At the transition-state theory on r2SCAN+rVV10 level, the reaction Mo(CO)6 → Mo(CO)5* + CO* at a full inhibitor layer of thiophene (bound by thiophene → C4H3S* + ½ H2; 3.9 per nm²), less one molecule per cell, on bare TiN(100) (1.78 nm² cell, gas at 10 Pa) (remark: not checked against measurements; the inhibitors move aside, over an unknown barrier; with estimated vibrations) shows a Arrhenius activation energy of the reaction from the adsorbed state (250 °C) of 1.04 eV, a log10 of the prefactor of the reaction from the adsorbed state in s⁻¹ (250 °C) of 13.1, a log10 of the rate constant of the reaction from the adsorbed state in s⁻¹ (250 °C) of 3.0 and a log10 of the forward rate per site in s⁻¹, ignoring the reverse reaction (250 °C) of -1.0.
According to transition-state theory on ωB97M-V//r2SCAN+rVV10, the reaction Ru(dmbd)(CO)3 → Ru(dmbd)(CO)2* + CO (Ru(dmbd)(CO)3 = tricarbonyl(2,3-dimethylbutadiene)ruthenium) on bare noncrystalline HfO2 (surface cell area 1.19 nm², p = 10 Pa) (remark: r2SCAN+rVV10 missed its lab check on sticking probabilities; a lower path may exist; one patch of a glass that a learned potential made) has a log10 of the net rate per site in s⁻¹, ignoring competing reactions (150 °C) of -5.6, a log10 of the net rate per site in s⁻¹, ignoring competing reactions (250 °C) of -4.7, a log10 of the net rate per site in s⁻¹, ignoring competing reactions (350 °C) of -4.4 and a log10 of the net rate per site in s⁻¹, ignoring competing reactions (450 °C) of -4.1.
According to transition-state theory on HSE06-D3(BJ)//r2SCAN+rVV10, bis(1-dimethylamino-2-propoxo)nickel adsorbed on a full inhibitor layer of (dimethylamino)trimethylsilane (bound by SiMe3(NMe2) + H* → SiC3H9* + C2H7N; 2.8 per nm²) on a-SiO2 slab with 4.1 surface OH per nm² (A = 1.45 nm² per cell) (remark: not checked against measurements; crowded by its periodic images; one patch of a glass that a learned potential made; the slab has a lower form; with estimated vibrations) has a log10 of the rate constant of molecular desorption in s⁻¹ (150 °C) of 12.2.
At the transition-state theory on rev-vdW-DF2//r2SCAN+rVV10 level, the reaction N-H* + Ni(dmap)2 → N-Ni(dmap)* + Hdmap (Ni(dmap)2 = bis(1-dimethylamino-2-propoxo)nickel) on a-Si3N4 surface bearing 4.3 NH2 groups and 4.3 NH groups per nm² (surface cell area 2.33 nm², p = 10 Pa) (remark: this method missed its lab check on sticking probabilities; a lower, reacted state exists; a structure isn't fully relaxed; its edge-sharing tetrahedra may be unusually reactive; its electronic state is in doubt; one patch of a glass that a learned potential made; the slab has a lower form) shows a Arrhenius activation energy of the reaction from the adsorbed state (250 °C) of 1.15 eV, a log10 of the rate constant of the reaction from the adsorbed state in s⁻¹ (250 °C) of 2.6 and a log10 of the reaction probability per collision (250 °C) of -7.3.
At the transition-state theory on rev-vdW-DF2//r2SCAN+rVV10 level, the reaction Mo(C6H6)2 → Mo(C6H6)* + C6H6* at a full inhibitor layer of butanethiol (bound by BuSH → C4H9S* + ½ H2; 6.1 per nm²) on pristine W(110) (surface cell area 1.48 nm², p = 10 Pa) (remark: not checked against measurements; from a constrained structure, not a true saddle; the inhibitors move aside, over an unknown barrier; with estimated vibrations) shows a log10 of the rate constant of the reaction from the adsorbed state in s⁻¹ (250 °C) of -73.8.
At the transition-state theory on optB88-vdW//r2SCAN+rVV10 level, the reaction [C4H10O3Si]* + Ru(tmm)(CO)3 → [C4H10O3Si]Ru(tmm)(CO)2* + CO (Ru(tmm)(CO)3 = tricarbonyl(trimethylenemethane)ruthenium) at a full inhibitor layer of butyltrihydroxysilane (bound by Si(nBu)(OH)3 → SiC4H11O3* + ½ H2; 5.1 per nm²), less one molecule per cell, on pristine Ru(0001) (surface cell area 1.57 nm², p = 10 Pa) (remark: not checked against measurements; the reference layer relaxed to a lower form; with estimated vibrations) shows a log10 of the rate constant of the reaction from the adsorbed state in s⁻¹ (250 °C) of -10.3.
At the r2SCAN+rVV10 level, the reaction SiMe2(NMe2)2 → SiMe2(NMe2)* + NMe2* (SiMe2(NMe2)2 = bis(dimethylamino)dimethylsilane) on distorted bare cubic TaN(100) surface (A = 1.54 nm² per cell) (remark: a structure isn't fully relaxed; the ideal slab's distortion is peculiar to this cell) shows a Bader charge of the reacting Ta atom at the transition state of 1.96 e, a Bader charge of the reacting Si atom at the transition state of 2.98 e and a Bader charge of the reacting N atom at the transition state of -1.19 e.
At the r2SCAN+rVV10 level, bis(ethylcyclopentadienyl)ruthenium adsorbed on a full inhibitor layer of imidazole (bound by imidazole → C3H3N2* + ½ H2; 6.1 per nm²), less one molecule per cell, on bare Cu(111) (1.48 nm² cell) shows a shortest distance from the molecule's H to an inhibitor's C of 2.60 Å, a height of the precursor's Ru above the undisturbed layer's top heavy atom of 2.7 Å and a net Bader charge of the adsorbed molecule of -0.01 e.